Relaxed structures from a DFT study of these cases:
- bis(ethylcyclopentadienyl)ruthenium adsorbed on bare Rh(111)
- the reaction Ru(EtCp)2 → Ru(EtCp)* + EtCp* (Ru(EtCp)2 = bis(ethylcyclopentadienyl)ruthenium) on bare Rh(111)
- the reaction Ru(EtCp)2 → C14H17Ru* + H* (by C-H scission; Ru(EtCp)2 = bis(ethylcyclopentadienyl)ruthenium) on bare Rh(111)

They can include metastable forms and reference structures, such as a clean host or a free molecule. Learned potentials proposed many of the starting structures, and made any amorphous part.

A slab (C14H18Rh64Ru, net moment 0.9 μB), relaxed in r2SCAN+rVV10 with the first 32 atoms held:
97
Lattice="10.7142 0 0 -5.3571 9.2788 0 0 0 27.5" pbc="T T F"
Rh 0 1.546 6
Rh 2.679 1.546 6
Rh 5.357 1.546 6
Rh 8.036 1.546 6
Rh -1.339 3.866 6
Rh 1.339 3.866 6
Rh 4.018 3.866 6
Rh 6.696 3.866 6
Rh -2.679 6.186 6
Rh 0 6.186 6
Rh 2.679 6.186 6
Rh 5.357 6.186 6
Rh -4.018 8.506 6
Rh -1.339 8.506 6
Rh 1.339 8.506 6
Rh 4.018 8.506 6
Rh 1.339 0.773 8.187
Rh 4.018 0.773 8.187
Rh 6.696 0.773 8.187
Rh 9.375 0.773 8.187
Rh 0 3.093 8.187
Rh 2.679 3.093 8.187
Rh 5.357 3.093 8.187
Rh 8.036 3.093 8.187
Rh -1.339 5.413 8.187
Rh 1.339 5.413 8.187
Rh 4.018 5.413 8.187
Rh 6.696 5.413 8.187
Rh -2.679 7.732 8.187
Rh 0 7.732 8.187
Rh 2.679 7.732 8.187
Rh 5.357 7.732 8.187
Rh 5.36 0.001 10.341
Rh -1.337 2.317 10.331
Rh 1.343 2.317 10.336
Rh 4.018 2.319 10.336
Rh 6.696 2.319 10.335
Rh -2.679 4.639 10.333
Rh 2.679 4.644 10.338
Rh 5.357 4.64 10.339
Rh -4.017 6.96 10.335
Rh -1.341 6.959 10.338
Rh 1.333 6.961 10.348
Rh 4.014 6.959 10.339
Rh -5.355 9.277 10.337
Rh 0.002 4.652 10.358
Rh -2.661 9.269 10.364
Rh 2.666 9.27 10.362
Rh 0.001 1.546 12.498
Rh 2.673 1.556 12.502
Rh 5.359 1.581 12.484
Rh 8.046 1.561 12.495
Rh -1.347 3.847 12.492
Rh 1.349 3.851 12.493
Rh 4.02 3.867 12.501
Rh 6.696 3.867 12.503
Rh -0.01 6.149 12.529
Rh -2.712 6.17 12.478
Rh 2.7 6.178 12.492
Rh 5.355 6.186 12.503
Rh -4.029 8.508 12.501
Rh -1.354 8.521 12.549
Rh 1.371 8.523 12.545
Rh 4.035 8.507 12.499
C -0.311 7.906 14.535
H -1.238 8.546 14.483
H -1.199 5.844 14.846
C -0.32 6.476 14.856
C 0.996 8.419 14.946
H 6.636 0.185 14.978
H 1.958 4.353 15.008
H -0.403 3.659 15.296
H -3.164 7.233 15.441
C 0.942 6.138 15.476
C 1.734 7.325 15.518
C 1.379 4.762 15.856
H 2.75 7.387 15.878
H 6.027 6.615 16.062
C 0.234 3.811 16.174
C -3.815 7.22 16.32
H 0.618 2.831 16.46
H -4.16 8.242 16.488
H 2.08 4.83 16.693
Ru -0.095 7.641 16.698
H -0.386 4.196 16.988
H 3.108 0.223 17.282
H -2.829 5.605 17.357
C -3.098 6.65 17.539
C -1.599 8.792 17.772
C -1.861 7.394 17.941
H 5.525 0.773 18.324
C -0.311 9.085 18.316
H -3.786 6.64 18.394
C -0.719 6.832 18.604
C 0.235 7.871 18.833
H -0.607 5.795 18.885
H 1.196 7.76 19.311

A slab (C14H18Rh64Ru, net moment 0.9 μB), relaxed in r2SCAN+rVV10 with the first 32 atoms held:
97
Lattice="10.7142 0 0 -5.3571 9.2788 0 0 0 27.5" pbc="T T F"
Rh 0 1.546 6
Rh 2.679 1.546 6
Rh 5.357 1.546 6
Rh 8.036 1.546 6
Rh -1.339 3.866 6
Rh 1.339 3.866 6
Rh 4.018 3.866 6
Rh 6.696 3.866 6
Rh -2.679 6.186 6
Rh 0 6.186 6
Rh 2.679 6.186 6
Rh 5.357 6.186 6
Rh -4.018 8.506 6
Rh -1.339 8.506 6
Rh 1.339 8.506 6
Rh 4.018 8.506 6
Rh 1.339 0.773 8.187
Rh 4.018 0.773 8.187
Rh 6.696 0.773 8.187
Rh 9.375 0.773 8.187
Rh 0 3.093 8.187
Rh 2.679 3.093 8.187
Rh 5.357 3.093 8.187
Rh 8.036 3.093 8.187
Rh -1.339 5.413 8.187
Rh 1.339 5.413 8.187
Rh 4.018 5.413 8.187
Rh 6.696 5.413 8.187
Rh -2.679 7.732 8.187
Rh 0 7.732 8.187
Rh 2.679 7.732 8.187
Rh 5.357 7.732 8.187
Rh 5.359 0.001 10.339
Rh -1.336 2.317 10.331
Rh 1.343 2.317 10.337
Rh 4.018 2.319 10.336
Rh 6.697 2.319 10.334
Rh -2.678 4.639 10.334
Rh 2.678 4.644 10.339
Rh 5.357 4.64 10.339
Rh -4.017 6.959 10.336
Rh -1.341 6.958 10.337
Rh 1.333 6.961 10.348
Rh 4.014 6.958 10.339
Rh -5.354 9.277 10.337
Rh 0.001 4.653 10.359
Rh -2.662 9.269 10.365
Rh 2.667 9.27 10.361
Rh 0 1.546 12.5
Rh 2.672 1.557 12.503
Rh 5.361 1.582 12.482
Rh 8.046 1.561 12.494
Rh -1.347 3.847 12.494
Rh 1.347 3.852 12.497
Rh 4.02 3.868 12.501
Rh 6.695 3.866 12.502
Rh -0.011 6.146 12.532
Rh -2.712 6.17 12.478
Rh 2.699 6.176 12.494
Rh 5.355 6.186 12.503
Rh -4.029 8.506 12.502
Rh -1.353 8.519 12.549
Rh 1.373 8.522 12.54
Rh 4.035 8.507 12.498
C -0.31 7.899 14.496
H -1.248 8.534 14.452
H 6.64 0.189 14.924
H -1.214 5.858 14.874
C -0.332 6.485 14.881
C 0.997 8.422 14.915
H 1.888 4.337 15.121
H 2.285 1.915 15.411
H 3.935 1.311 15.487
H -0.467 3.689 15.46
C 0.92 6.162 15.521
C 1.72 7.344 15.534
H 2.732 7.411 15.905
C 1.331 4.795 15.957
C 3.048 1.526 16.091
H -3.249 8.864 16.074
C 0.161 3.897 16.333
H 0.514 2.937 16.711
Ru -0.122 7.736 16.669
C 2.542 0.278 16.805
H 3.309 2.321 16.793
H 2.043 4.884 16.783
H -0.461 4.366 17.101
H 1.72 0.55 17.479
C -1.765 8.833 17.591
H -2.623 6.774 17.771
H 5.199 1.086 17.9
C -1.815 7.457 17.991
C 4.841 0.08 18.06
C -0.612 7.138 18.695
C 0.195 8.319 18.735
H -0.358 6.18 19.123
H 1.168 8.41 19.193

A slab (C14H18Rh64Ru, net moment 2.5 μB), relaxed in r2SCAN+rVV10 with the first 32 atoms held:
97
Lattice="10.7142 0 0 -5.3571 9.2788 0 0 0 27.5" pbc="T T F"
Rh 0 1.546 6
Rh 2.679 1.546 6
Rh 5.357 1.546 6
Rh 8.036 1.546 6
Rh -1.339 3.866 6
Rh 1.339 3.866 6
Rh 4.018 3.866 6
Rh 6.696 3.866 6
Rh -2.679 6.186 6
Rh 0 6.186 6
Rh 2.679 6.186 6
Rh 5.357 6.186 6
Rh -4.018 8.506 6
Rh -1.339 8.506 6
Rh 1.339 8.506 6
Rh 4.018 8.506 6
Rh 1.339 0.773 8.187
Rh 4.018 0.773 8.187
Rh 6.696 0.773 8.187
Rh 9.375 0.773 8.187
Rh 0 3.093 8.187
Rh 2.679 3.093 8.187
Rh 5.357 3.093 8.187
Rh 8.036 3.093 8.187
Rh -1.339 5.413 8.187
Rh 1.339 5.413 8.187
Rh 4.018 5.413 8.187
Rh 6.696 5.413 8.187
Rh -2.679 7.732 8.187
Rh 0 7.732 8.187
Rh 2.679 7.732 8.187
Rh 5.357 7.732 8.187
Rh 0.012 0.004 10.34
Rh 8.032 -0.001 10.346
Rh -1.335 2.331 10.342
Rh 4.027 2.318 10.327
Rh 6.7 2.318 10.334
Rh -2.665 4.65 10.34
Rh 5.372 4.647 10.335
Rh 2.683 4.65 10.325
Rh -4.006 6.972 10.331
Rh 4.02 6.963 10.333
Rh -2.667 9.267 10.348
Rh 1.353 2.334 10.363
Rh -0.012 4.657 10.354
Rh -1.345 6.958 10.371
Rh 1.318 6.958 10.358
Rh -0.014 9.259 10.363
Rh -0.013 1.536 12.471
Rh 8.031 1.536 12.497
Rh 2.697 1.571 12.477
Rh 5.385 1.557 12.486
Rh 1.379 3.861 12.492
Rh 4.052 3.879 12.482
Rh 6.702 3.861 12.494
Rh -2.718 6.169 12.497
Rh 2.718 6.21 12.479
Rh 5.364 6.188 12.494
Rh 1.353 8.511 12.511
Rh 4.012 8.508 12.496
Rh -1.356 3.842 12.584
Rh -4.021 8.513 12.56
Rh 0.036 6.154 12.717
Rh -1.341 8.534 12.733
H 1.474 4.437 14.391
C 0.448 4.917 14.434
H 3.404 1.142 14.527
C 3.223 0.046 14.578
C -0.734 4.009 14.56
C -3.559 8.853 14.55
Ru -1.559 6.741 14.717
H 1.047 0.339 14.806
H -0.516 2.953 14.795
H 5.649 6.295 14.864
H 4.431 8.426 15.187
H 7 4.303 15.439
C 0.323 5.903 15.525
C -3.58 7.69 15.482
C -1.612 4.656 15.572
C -1.495 8.636 15.717
H 7.958 2.898 15.78
H 1.123 6.573 15.811
C 5.89 6.912 15.752
C 7.855 3.962 16.036
C 4.683 7.8 16.052
H -0.56 8.962 16.155
C -0.799 5.556 16.332
H 3.808 7.185 16.27
C -2.476 7.815 16.36
H 6.056 6.211 16.573
H 4.871 8.456 16.906
H -0.973 5.889 17.345
H -2.408 7.378 17.346
C 7.563 4.106 17.524
H 6.635 3.596 17.787
H 7.457 5.152 17.817
H 8.368 3.676 18.124

A slab (C14H18Rh64Ru, net moment 0.8 μB), relaxed in r2SCAN+rVV10 with the first 32 atoms held:
97
Lattice="10.7142 0 0 -5.3571 9.2788 0 0 0 27.5" pbc="T T F"
Rh 0 1.546 6
Rh 2.679 1.546 6
Rh 5.357 1.546 6
Rh 8.036 1.546 6
Rh -1.339 3.866 6
Rh 1.339 3.866 6
Rh 4.018 3.866 6
Rh 6.696 3.866 6
Rh -2.679 6.186 6
Rh 0 6.186 6
Rh 2.679 6.186 6
Rh 5.357 6.186 6
Rh -4.018 8.506 6
Rh -1.339 8.506 6
Rh 1.339 8.506 6
Rh 4.018 8.506 6
Rh 1.339 0.773 8.187
Rh 4.018 0.773 8.187
Rh 6.696 0.773 8.187
Rh 9.375 0.773 8.187
Rh 0 3.093 8.187
Rh 2.679 3.093 8.187
Rh 5.357 3.093 8.187
Rh 8.036 3.093 8.187
Rh -1.339 5.413 8.187
Rh 1.339 5.413 8.187
Rh 4.018 5.413 8.187
Rh 6.696 5.413 8.187
Rh -2.679 7.732 8.187
Rh 0 7.732 8.187
Rh 2.679 7.732 8.187
Rh 5.357 7.732 8.187
Rh 8.034 0.001 10.338
Rh -1.339 2.32 10.336
Rh 1.339 2.322 10.336
Rh 4.016 2.319 10.333
Rh 6.696 2.32 10.335
Rh -2.678 4.639 10.339
Rh 0.001 4.643 10.339
Rh 5.356 4.64 10.337
Rh -1.334 6.956 10.341
Rh 1.342 6.964 10.347
Rh 4.014 6.954 10.341
Rh 6.696 6.958 10.337
Rh -2.679 9.277 10.335
Rh 2.678 4.655 10.361
Rh 0.012 9.271 10.359
Rh 5.342 9.27 10.354
Rh 2.676 1.547 12.497
Rh 0.004 1.552 12.502
Rh 5.349 1.565 12.492
Rh 8.041 1.574 12.486
Rh 1.332 3.844 12.494
Rh -1.342 3.863 12.502
Rh 4.026 3.851 12.494
Rh 6.697 3.866 12.503
Rh -2.685 6.18 12.499
Rh -0.019 6.169 12.496
Rh 5.379 6.172 12.489
Rh -4.011 8.506 12.5
Rh -1.359 8.51 12.496
Rh 1.321 8.533 12.538
Rh 4.046 8.518 12.503
Rh 2.674 6.158 12.551
H 3.782 8.168 14.62
C 2.774 7.741 14.684
H -1.355 8.318 14.698
C 2.472 6.334 14.919
C 1.547 8.492 14.914
H 6.831 0.292 14.971
H 3.2 5.535 14.985
C 1.089 6.252 15.326
C 0.521 7.565 15.347
H -1.822 6.004 15.447
H 0.571 5.334 15.562
C -0.892 7.946 15.642
H 9.094 0.994 15.763
C -1.748 6.814 16.18
H -0.901 8.811 16.312
H -2.762 7.165 16.378
H -0.896 2.374 16.576
C 9.571 1.317 16.691
H -0.205 0.768 16.791
Ru 2.183 7.5 16.772
H -1.332 6.409 17.106
H 7.717 1.651 17.741
H 4.881 7.855 17.804
C 8.652 1.104 17.891
C 3.851 7.829 18.128
C 2.966 8.953 18.192
C 3.137 6.66 18.536
H 3.535 5.658 18.583
C 1.698 8.46 18.65
H 9.118 1.537 18.786
H 0.815 9.063 18.804
C 1.803 7.051 18.863
H 1.016 6.397 19.205

A slab (C14H18Rh64Ru, net moment 0.8 μB), relaxed in r2SCAN+rVV10 with the first 32 atoms held:
97
Lattice="10.7142 0 0 -5.3571 9.2788 0 0 0 27.5" pbc="T T F"
Rh 0 1.546 6
Rh 2.679 1.546 6
Rh 5.357 1.546 6
Rh 8.036 1.546 6
Rh -1.339 3.866 6
Rh 1.339 3.866 6
Rh 4.018 3.866 6
Rh 6.696 3.866 6
Rh -2.679 6.186 6
Rh 0 6.186 6
Rh 2.679 6.186 6
Rh 5.357 6.186 6
Rh -4.018 8.506 6
Rh -1.339 8.506 6
Rh 1.339 8.506 6
Rh 4.018 8.506 6
Rh 1.339 0.773 8.187
Rh 4.018 0.773 8.187
Rh 6.696 0.773 8.187
Rh 9.375 0.773 8.187
Rh 0 3.093 8.187
Rh 2.679 3.093 8.187
Rh 5.357 3.093 8.187
Rh 8.036 3.093 8.187
Rh -1.339 5.413 8.187
Rh 1.339 5.413 8.187
Rh 4.018 5.413 8.187
Rh 6.696 5.413 8.187
Rh -2.679 7.732 8.187
Rh 0 7.732 8.187
Rh 2.679 7.732 8.187
Rh 5.357 7.732 8.187
Rh 2.674 0.002 10.338
Rh 8.035 0.003 10.336
Rh 4.011 2.32 10.335
Rh 6.704 2.317 10.338
Rh -2.673 4.635 10.338
Rh 0.005 4.636 10.343
Rh 2.672 4.636 10.345
Rh 5.351 4.639 10.328
Rh -1.337 6.955 10.338
Rh 1.338 6.954 10.345
Rh 4.01 6.965 10.347
Rh 6.69 6.967 10.339
Rh 0 9.277 10.335
Rh -0.001 0.005 10.352
Rh -1.324 2.313 10.358
Rh 1.324 2.326 10.357
Rh 2.726 1.521 12.476
Rh 5.37 1.546 12.497
Rh 8.019 1.548 12.501
Rh -1.387 3.882 12.479
Rh 4.039 3.863 12.49
Rh 6.686 3.868 12.496
Rh -2.687 6.186 12.496
Rh -0.03 6.21 12.526
Rh 2.69 6.185 12.517
Rh 5.353 6.166 12.484
Rh -4.008 8.494 12.506
Rh -1.331 8.497 12.495
Rh 1.33 8.517 12.496
Rh 4.013 8.516 12.496
Rh 1.325 3.834 12.603
Rh 0.01 1.518 12.675
H 1.338 5.448 13.51
C 0.74 2.712 14.25
H 2.802 1.85 14.719
H 3.414 8.207 14.654
H 5.98 7.339 14.794
H -1.287 3.42 14.972
C 1.833 2.204 15.078
C -0.298 3.048 15.222
C 4.13 8.43 15.446
H -2.513 7.036 15.545
C 5.481 7.958 15.533
Ru 0.139 0.921 15.643
H -2.151 8.749 15.66
C -2.267 7.835 16.249
C 1.546 2.386 16.454
C 0.21 2.9 16.535
C 3.832 9.157 16.625
H -1.302 7.589 16.697
H 3.854 3.79 16.834
C -4.685 8.373 16.775
H 8.249 0.355 16.855
H 3.214 1.423 17.343
C -3.343 7.999 17.317
C 5.007 9.131 17.443
H -0.318 3.122 17.453
C 2.525 2.24 17.57
C 3.316 3.54 17.75
H -3.458 7.055 17.865
H 2.65 4.373 17.981
H -3.039 8.74 18.061
H 10.468 0.314 18.416
H 2.006 1.982 18.498
H 4.041 3.445 18.56

A slab (C14H18Rh64Ru, net moment 0.5 μB), relaxed in r2SCAN+rVV10 with the first 32 atoms held:
97
Lattice="10.7142 0 0 -5.3571 9.2788 0 0 0 27.5" pbc="T T F"
Rh 0 1.546 6
Rh 2.679 1.546 6
Rh 5.357 1.546 6
Rh 8.036 1.546 6
Rh -1.339 3.866 6
Rh 1.339 3.866 6
Rh 4.018 3.866 6
Rh 6.696 3.866 6
Rh -2.679 6.186 6
Rh 0 6.186 6
Rh 2.679 6.186 6
Rh 5.357 6.186 6
Rh -4.018 8.506 6
Rh -1.339 8.506 6
Rh 1.339 8.506 6
Rh 4.018 8.506 6
Rh 1.339 0.773 8.187
Rh 4.018 0.773 8.187
Rh 6.696 0.773 8.187
Rh 9.375 0.773 8.187
Rh 0 3.093 8.187
Rh 2.679 3.093 8.187
Rh 5.357 3.093 8.187
Rh 8.036 3.093 8.187
Rh -1.339 5.413 8.187
Rh 1.339 5.413 8.187
Rh 4.018 5.413 8.187
Rh 6.696 5.413 8.187
Rh -2.679 7.732 8.187
Rh 0 7.732 8.187
Rh 2.679 7.732 8.187
Rh 5.357 7.732 8.187
Rh -0.001 0 10.339
Rh 8.034 0 10.341
Rh -1.339 2.32 10.339
Rh 1.34 2.319 10.34
Rh 4.017 2.319 10.34
Rh 6.698 2.319 10.339
Rh -2.678 4.64 10.341
Rh 0 4.639 10.339
Rh 2.679 4.639 10.34
Rh 5.357 4.639 10.341
Rh -1.339 6.961 10.343
Rh 1.339 6.959 10.341
Rh 4.018 6.96 10.342
Rh 6.695 6.959 10.338
Rh -2.678 9.278 10.341
Rh 0 9.277 10.341
Rh 0.001 1.548 12.5
Rh 2.675 1.548 12.502
Rh 8.04 1.549 12.5
Rh 5.361 1.552 12.496
Rh -1.339 3.863 12.501
Rh 1.342 3.864 12.501
Rh 4.017 3.869 12.501
Rh 6.697 3.867 12.501
Rh -2.684 6.181 12.498
Rh 0.005 6.182 12.499
Rh 2.682 6.181 12.5
Rh 5.354 6.184 12.501
Rh -4.022 8.509 12.496
Rh -1.34 8.51 12.507
Rh 1.342 8.5 12.507
Rh 4.021 8.504 12.502
H 5.044 1.197 14.644
H -2.121 6.849 14.679
H 1.348 8.294 14.835
H -4.01 8.744 15.088
H 8.207 1.004 15.247
H -0.985 4.735 15.163
H 0.196 6.025 15.406
H 3.731 8.75 15.36
C -2.483 7.191 15.646
C 5.035 1.049 15.724
C 8.305 0.079 15.828
C -0.297 5.176 15.893
C -3.476 8.197 15.858
C 1.623 8.598 15.865
H 0.466 4.427 16.114
C 5.872 0.135 16.439
H 3.454 2.482 16.388
H 1.739 7.667 16.428
C 4.188 1.732 16.642
Ru -1.595 8.869 16.75
H 8.634 0.349 16.835
C -2.023 6.716 16.912
C -1.04 5.611 17.149
C -3.644 8.347 17.267
H -1.581 4.749 17.561
C 5.531 0.266 17.823
H -4.325 9.027 17.755
C 4.496 1.245 17.949
H -0.33 5.921 17.923
C -2.746 7.442 17.913
H 0.63 8.994 18.634
H 4.03 1.559 18.871
H -2.634 7.314 18.98

A slab (C14H18Rh64Ru, net moment 1.8 μB), relaxed in r2SCAN+rVV10 with the first 32 atoms held:
97
Lattice="10.7142 0 0 -5.3571 9.2788 0 0 0 27.5" pbc="T T F"
Rh 0 1.546 6
Rh 2.679 1.546 6
Rh 5.357 1.546 6
Rh 8.036 1.546 6
Rh -1.339 3.866 6
Rh 1.339 3.866 6
Rh 4.018 3.866 6
Rh 6.696 3.866 6
Rh -2.679 6.186 6
Rh 0 6.186 6
Rh 2.679 6.186 6
Rh 5.357 6.186 6
Rh -4.018 8.506 6
Rh -1.339 8.506 6
Rh 1.339 8.506 6
Rh 4.018 8.506 6
Rh 1.339 0.773 8.187
Rh 4.018 0.773 8.187
Rh 6.696 0.773 8.187
Rh 9.375 0.773 8.187
Rh 0 3.093 8.187
Rh 2.679 3.093 8.187
Rh 5.357 3.093 8.187
Rh 8.036 3.093 8.187
Rh -1.339 5.413 8.187
Rh 1.339 5.413 8.187
Rh 4.018 5.413 8.187
Rh 6.696 5.413 8.187
Rh -2.679 7.732 8.187
Rh 0 7.732 8.187
Rh 2.679 7.732 8.187
Rh 5.357 7.732 8.187
Rh 2.669 0.009 10.347
Rh 1.339 2.32 10.345
Rh 4.004 2.322 10.347
Rh 6.698 2.318 10.339
Rh -2.667 4.633 10.336
Rh 5.338 4.641 10.343
Rh -1.337 6.958 10.34
Rh 1.351 6.96 10.341
Rh 4.017 6.96 10.346
Rh 6.683 6.975 10.348
Rh 0.002 9.277 10.339
Rh 2.683 9.269 10.339
Rh 0.002 0.004 10.358
Rh -1.319 2.312 10.356
Rh 0.016 4.626 10.355
Rh 2.675 4.635 10.36
Rh 5.366 1.543 12.493
Rh 8.012 1.55 12.497
Rh -1.372 3.885 12.481
Rh 4.046 3.879 12.492
Rh 6.698 3.856 12.497
Rh 5.447 6.134 12.538
Rh -2.669 6.19 12.498
Rh -0.014 6.205 12.497
Rh 2.585 6.152 12.521
Rh -4.014 8.476 12.495
Rh -1.331 8.501 12.494
Rh 1.328 8.511 12.505
Rh 3.999 8.608 12.531
Rh 2.706 1.536 12.55
Rh -0.002 1.547 12.656
Rh 1.337 3.87 12.666
Ru 4.005 6.979 14.348
C 0.963 1.195 14.616
C 2.318 1.779 14.596
C 2.098 3.239 14.631
C -0.022 2.232 14.69
C 0.695 3.522 14.694
H 0.795 0.172 14.929
H 2.875 3.916 14.964
H -1.021 2.119 15.096
H 0.255 4.428 15.093
H 7.036 5.205 15.145
H 3.522 0.115 15.204
H 4.359 1.653 15.226
C 3.4 1.174 15.463
H -3.639 7.657 15.747
H 2.049 5.639 16.09
H 2.092 8.327 16.125
H 4.607 4.763 16.2
H -2.342 5.636 16.213
C 7.285 5.559 16.152
C 4.282 5.793 16.223
C 2.932 6.254 16.153
C 2.952 7.677 16.189
C 5.15 6.927 16.28
C 4.312 8.091 16.255
H 4.651 9.114 16.301
C 6.642 6.911 16.422
H 6.959 4.805 16.872
C 3.089 1.32 16.955
H 2.149 0.822 17.209
H 2.994 2.371 17.236
H -3.826 7.241 17.439
H 3.879 0.876 17.564

A slab (C14H18Rh64Ru, net moment 2.7 μB), relaxed in r2SCAN+rVV10 with the first 32 atoms held:
97
Lattice="10.7142 0 0 -5.3571 9.2788 0 0 0 27.5" pbc="T T F"
Rh 0 1.546 6
Rh 2.679 1.546 6
Rh 5.357 1.546 6
Rh 8.036 1.546 6
Rh -1.339 3.866 6
Rh 1.339 3.866 6
Rh 4.018 3.866 6
Rh 6.696 3.866 6
Rh -2.679 6.186 6
Rh 0 6.186 6
Rh 2.679 6.186 6
Rh 5.357 6.186 6
Rh -4.018 8.506 6
Rh -1.339 8.506 6
Rh 1.339 8.506 6
Rh 4.018 8.506 6
Rh 1.339 0.773 8.187
Rh 4.018 0.773 8.187
Rh 6.696 0.773 8.187
Rh 9.375 0.773 8.187
Rh 0 3.093 8.187
Rh 2.679 3.093 8.187
Rh 5.357 3.093 8.187
Rh 8.036 3.093 8.187
Rh -1.339 5.413 8.187
Rh 1.339 5.413 8.187
Rh 4.018 5.413 8.187
Rh 6.696 5.413 8.187
Rh -2.679 7.732 8.187
Rh 0 7.732 8.187
Rh 2.679 7.732 8.187
Rh 5.357 7.732 8.187
Rh 0.011 0.004 10.344
Rh 5.343 0.004 10.331
Rh 8.031 0.007 10.322
Rh -1.329 2.325 10.33
Rh 6.684 2.334 10.337
Rh 0.015 4.632 10.338
Rh 5.348 4.639 10.346
Rh -1.347 6.961 10.345
Rh 1.331 6.953 10.331
Rh 4.019 6.951 10.328
Rh 2.667 0 10.355
Rh 1.351 2.317 10.375
Rh 3.991 2.308 10.357
Rh 2.663 4.62 10.362
Rh -2.678 4.664 10.352
Rh -4.009 6.968 10.374
Rh -0.055 1.553 12.464
Rh 5.396 1.558 12.481
Rh 8.022 1.551 12.481
Rh -1.362 3.874 12.458
Rh 4.03 3.868 12.52
Rh 6.687 3.873 12.516
Rh 0.032 6.192 12.488
Rh 2.664 6.2 12.481
Rh 5.32 6.158 12.484
Rh -1.293 8.516 12.499
Rh 1.356 8.515 12.478
Rh 3.973 8.51 12.476
Rh -4.127 8.506 12.644
Rh 2.715 1.484 12.69
Rh -2.653 6.225 12.701
Rh 1.29 3.878 12.784
H 2.718 3.099 13.556
C -1.665 8.556 14.531
C 2.838 0.487 14.625
C 0.53 4.149 14.615
C -2.537 7.337 14.558
Ru -1.346 5.254 14.654
C -3.934 7.845 14.684
C -3.89 9.276 14.697
H 5.555 6.076 14.798
H -0.874 2.406 14.874
H 0.643 0.605 15.052
H -0.71 8.53 15.051
H 3.156 1.325 15.241
H 4.731 7.584 15.192
C -0.503 3.352 15.251
H 1.347 6.142 15.288
C 5.676 7.046 15.316
H -2.301 6.611 15.444
C 0.659 5.326 15.463
H 7.79 2.007 16
H 6.989 3.569 15.968
C -0.993 4.001 16.433
C 7.477 2.846 16.627
C -0.253 5.217 16.557
C 5.939 6.774 16.8
H 6.838 6.167 16.937
H 5.103 6.231 17.243
H 6.743 2.474 17.343
H -0.406 5.961 17.327
H 6.073 7.71 17.348
C 8.662 3.483 17.351
H 9.119 2.745 18.023
H -2.397 4.302 17.989

A slab (C14H18Rh64Ru, net moment 2.3 μB), relaxed in r2SCAN+rVV10 with the first 32 atoms held:
97
Lattice="10.7142 0 0 -5.3571 9.2788 0 0 0 27.5" pbc="T T F"
Rh 0 1.546 6
Rh 2.679 1.546 6
Rh 5.357 1.546 6
Rh 8.036 1.546 6
Rh -1.339 3.866 6
Rh 1.339 3.866 6
Rh 4.018 3.866 6
Rh 6.696 3.866 6
Rh -2.679 6.186 6
Rh 0 6.186 6
Rh 2.679 6.186 6
Rh 5.357 6.186 6
Rh -4.018 8.506 6
Rh -1.339 8.506 6
Rh 1.339 8.506 6
Rh 4.018 8.506 6
Rh 1.339 0.773 8.187
Rh 4.018 0.773 8.187
Rh 6.696 0.773 8.187
Rh 9.375 0.773 8.187
Rh 0 3.093 8.187
Rh 2.679 3.093 8.187
Rh 5.357 3.093 8.187
Rh 8.036 3.093 8.187
Rh -1.339 5.413 8.187
Rh 1.339 5.413 8.187
Rh 4.018 5.413 8.187
Rh 6.696 5.413 8.187
Rh -2.679 7.732 8.187
Rh 0 7.732 8.187
Rh 2.679 7.732 8.187
Rh 5.357 7.732 8.187
Rh 5.351 0.001 10.326
Rh 8.043 0.01 10.327
Rh 4.011 2.315 10.342
Rh 6.702 2.32 10.336
Rh -2.672 4.638 10.341
Rh 0.007 4.621 10.34
Rh 2.667 4.625 10.339
Rh -1.343 6.96 10.34
Rh 1.339 6.953 10.326
Rh 4.023 6.969 10.34
Rh 0.018 0.017 10.351
Rh 2.679 0.033 10.35
Rh -1.315 2.309 10.359
Rh 1.336 2.306 10.363
Rh 5.343 4.646 10.364
Rh -4.021 6.984 10.36
Rh 5.387 1.536 12.483
Rh 8.021 1.543 12.496
Rh -1.357 3.862 12.488
Rh 4.039 3.871 12.489
Rh 6.7 3.864 12.493
Rh -2.667 6.169 12.509
Rh 0.005 6.182 12.487
Rh 2.66 6.176 12.473
Rh 5.358 6.196 12.532
Rh -3.981 8.475 12.533
Rh -1.331 8.485 12.491
Rh 1.337 8.497 12.476
Rh 3.971 8.488 12.481
Rh 1.304 3.84 12.553
Rh 2.712 1.519 12.672
Rh -0.05 1.513 12.781
C 2.709 2.644 14.564
C 1.381 3.271 14.551
Ru 5.327 8.534 14.599
C 2.6 1.232 14.812
H 5.422 1.543 14.769
C 0.411 2.163 14.753
H 3.615 3.216 14.771
H 2.745 7.042 14.839
H -1.495 8.764 14.801
H 5.025 5.59 14.947
H -2.588 6.535 14.965
H 1.228 4.224 15.063
C 1.176 0.965 15.213
H -0.524 2.399 15.256
C 3.687 0.385 15.424
H 7.332 5.028 15.432
C 4.853 6.54 15.444
C 3.633 7.293 15.407
C 5.008 1.088 15.685
C -2.836 5.892 15.821
H 5.757 0.38 16.044
H -1.9 5.528 16.248
H 1.168 0.869 16.304
C 3.773 8.413 16.27
H 4.9 1.888 16.422
C 5.757 7.19 16.35
H 3.035 9.181 16.439
H -2.061 9.266 16.371
C -3.649 6.666 16.848
C 5.063 8.334 16.846
H -3.063 7.499 17.246
H 5.472 9.041 17.552
H 6.854 6.012 17.706
